wurtzite gallium(III) nitride (P6_3mc), F_{i}–Mn_{Ga} center, charge +2, spin 1/2, about Cs symmetry, nucleus: Mn with 4 N at 1.56 to 1.90 Å, part of the defect and with the most spin | DD-PBE0 on HSE06 geometries (remark: transition-metal guests' couplings missed their lab check; may be spin-contaminated; the orbital term is left out, and may be large) | A_iso(⁵⁵Mn): -60.8 MHz | axial hyperfine constant b(⁵⁵Mn) (A∥ = A_iso + 2b): -98.0 MHz
Si–H bond scission by NH2O⁻(aq) in the Si(OSiH3)(SiH3)2–H cluster representing the native oxide of Si, associative attack at 1 molar etchant, with 3 more water molecules included explicitly | LC-ωPBE-D3(BJ)/SMD//B3LYP-D4 (remark: this method missed its lab check) | Δ‡G at 25 °C (greatest increase from the reactants or any preceding local minimum): 66.8 kJ/mol | log10 k (Eyring, per bond, k in s⁻¹, 25 °C, 1 M etchant): 1.1
H-elimination step cyclo[CH2CH2CHCHCH2CHCHCH]* → cyclo[CH2CHCHCH2CHCHCHCH]* + H* on an Rh(100) slab | optB88-vdW//rev-vdW-DF2 (remark: the same calculation in rev-vdW-DF2 missed its lab check) | transition-state energy relative to the adsorbed reactant: 0.33 eV
MgO (Fm-3m), Na on Mg's site next to Ti on Mg's site, in its lowest form at each charge | DFT-r2SCAN (remark: not checked against measurements) | acceptor ionization energy (0/−1): 4.66 eV | dε(0/-1)/dP, referenced to the VBM: 18 meV/GPa | pressure coefficient of the energy separation from the (0/-1) level up to the CBM: 43 meV/GPa
non-crystalline In–Ga–Zn oxide with [In]:[Ga]:[Zn] = 1:1:2, O atom (neighbours Ga at 1.85 Å (which has 4 O), Zn at 1.92 Å (5 O), In at 2.04 Å (5 O); 3.28 Å from the defect) at an O vacancy (charge 0; the missing O was bonded to 1 In, 1 Ga and 2 Zn; nearest metals Ga at 1.6 Å, In at 1.6 Å, Zn at 2.7 Å, Zn at 2.9 Å and Ga at 3.1 Å), spectral broadening 1 eV, measured ZnO peak used as the energy calibration standard | r2SCAN with half a core hole (remark: such values missed their lab check; a learned potential made the glass) | O K-edge XANES onset energy at σ = 0.25 Mb: 531.49 eV | intensity-weighted mean energy of the O K-edge absorption (528–548 eV): 539.08 eV | X-ray absorption peak energy Ep (O K edge, 1st of 4 peaks): 532.9 eV | O K-edge photoabsorption peak location (no. 2 of 4): 537.5 eV | energy of the 3rd of 4 peaks in the O K-edge XAS spectrum: 541.2 eV | X-ray absorption peak energy Ep (O K edge, 4th of 4 peaks): 545.5 eV
gaseous Cr(C2Me2)(CO)4, name: (2-butyne)tetracarbonylchromium | ωB97M-V without VV10//ωB97X-D3(BJ) | permanent electric dipole moment: 3.47 D
α-In2Se3-type monolayer of AlInSe2Te with Se-Al-Te-In-Se stacking from the bottom, initialized polar with the tetrahedrally coordinated metal underneath the octahedrally coordinated one, then relaxed | HSE06 on r2SCAN+rVV10 geometries (remark: not checked against measurements; another form is lower than the polar one) | E_VBM(Γ) − E_vac (top side): -5.802 eV | CBM at Γ vs. vacuum (top surface): -5.233 eV
polar orthorhombic hafnia (Pca2_1), F_{O}–Al_{Hf} center, charge +1, spin 1/2, on the O site with 3 Hf at a mean 2.10 Å, about C1 symmetry, nucleus: Hf with 7 O at 2.08 to 2.24 Å, 3.6 Å from the atom with the most spin | PBEsol on HSE06 geometries (remark: a lower, rearranged state exists; the electron may be partly the host's own; the isotropic part lacks core polarization) | isotropic component of the ¹⁷⁷Hf hyperfine tensor: -10.3 MHz | axial part (A∥ − A_iso)/2 of the ¹⁷⁷Hf hyperfine tensor: 0.24 MHz
AlAs (F-43m) with O on 6.25% of the As sites (1.4×10²¹ cm⁻³), periodic array of neutral dopants, at the undoped r2SCAN lattice, site symmetry 3m, no spin-orbit coupling | LAK on r2SCAN geometries (remark: not checked against measurements) | calculated VBM-referenced mean energy of the in-gap impurity band (IB) for minority spin: 2.14 eV | calculated bottom of the in-gap minority-spin impurity band, measured from the valence band maximum: 1.59 eV | calculated E_top − E_VBM of the minority-spin in-gap impurity band: 2.30 eV | minority-spin in-gap impurity band filling: 0.0 % | O character of the minority-spin in-gap impurity band: 12 % | weight on the first coordination shell of O of the minority-spin impurity band (IB) within the bandgap: 33 %
clean Ta(110), C atom (in C3H9Si; bonded to 3 H and Si, and to Ta of the surface; one of 2 alike) of the adsorbed product of the step SiHMe3 → SiMe3* + H*, adsorbed at a surface density of 0.81 × 10¹⁴ per cm² | RPBE ΔSCF on r2SCAN+rVV10 geometries (remark: not checked against measurements; the product may have lower forms) | core-level C 1s binding-energy shift (relative to C bonded to 3 H and Si in gaseous SiHMe3, after adding the adsorbate-free surface's work function): -1.30 eV
fluorine-terminated m-HfO2(-111) with a F surface density of 18.3 nm⁻², reaction Hf* + F* + CH3OH(g) → Hf(OCH3)* + HF(g) at a top Hf atom (originally bonded to 6 F; already out on the surface, 6.3 Å from its lattice site), for a reconstructed variant of the surface, lateral cell area 1.31 nm² | RPBE//r2SCAN+rVV10 (remark: not checked against measurements; includes a rearrangement of the surface; the surface has many rebuilt forms, and lower ones may exist; the surface is metastable, as it has a lower form) | reaction energy of the ligand uptake step: 1.44 eV
alpha-quartz silicon dioxide (P3_221), Li_{i}–Zr_{Si} center, total magnetic moment 0 μB for q = +1 and 1 μB for q = 0 | DFT-HSE06 (remark: such energies were too low in their lab check) | vertical PL energy, conduction band electron captured by the defect at q = +1: 0.43 eV | vertical defect-to-conduction-band transition energy, initial charge 0: 2.92 eV | vertical optical emission energy, defect to valence band, charge 0 before capture: 4.90 eV | E_opt (vertical), hole photoionization to the valence band from charge +1: 7.40 eV
ZB gallium(III) arsenide, V_{Ga}–As_{Ga} center, total magnetic moment 2 μB for q = +1 and 1 μB for q = 0 | DFT-r2SCAN (remark: the same atoms are lower as another defect; the spin is unsure; depends on the cell's size) | generalized coordinate change ΔQ, charge states +1/0: 2.19 amu^½ Å | max. atomic displacement, +1/0: 0.10 Å
single Pd adatom at an A step (with a square microfacet) of Au(111) | transition-state theory on PBEsol with r2SCAN+rVV10's prefactor (remark: the same calculation in r2SCAN+rVV10 missed its lab check on barriers; only a scale, as the barrier is under 3 kT) | terrace hopping rate per path at 400 °C: 1.2e+11 s⁻¹
SiO2 on Si(110), O atom (bonded to 2 Si at 1.61 to 1.65 Å with an angle of 145°; 4.0 Å from the defect's centre; 0.4 Å into the amorphous SiO2 from the interface) at interstitial O (charge 0; 2.0 Å into the Si from the interface) in a stack | HSE06 ΔSCF (remark: atoms' shifts narrowly missed their lab check; one small model of the interface) | EB − ⟨EB⟩ for O 1s (average taken inside the amorphous SiO2 without the defect): -0.91 eV
N2H4* dissociation to NH2NH* and H* on the PhEt-covered Mo(321) surface (1.2 PhEt/nm²), 1.67 nm² cell, PhEt: ethylbenzene | rev-vdW-DF2 (remark: this method missed its lab check on clean surfaces' barriers; any barrier to entering the layer is left out) | Ea,app (from the gas-phase reactant): -1.19 eV